First-principles data

Formula, Space group, Functional, Remark, ΔHf [eV atom⁻¹]
Ag₄CuPdIn₂, "Pmm2, #25", SevenNet-0 (machine-learned potential), -, -0.11
ordered Ta₀.₅Nb₀.₅Al₂, "P2, #3", revPBE, doubtful: it includes the strain energy of another functional's geometry, -0.17
Y2GaAlN4, P2/m, DFT-LDA, -, -1.42
Si₃Sb₄, "I4̄3d, #220", PET-MAD-S 1.6 (machine-learned potential), -, 0.36
RuCu, "C2/m, #12", DFT (PBE), -, 0.21
Pb₂ZrSnO₆, "Pmm2, #25", DFT (PBE), -, -1.94
Na₆CSe, "P6̄m2, #187", DFT (PBEsol), -, 0.15
CdHgZn2S4, P3m1, DFT (PBEsol), -, -0.59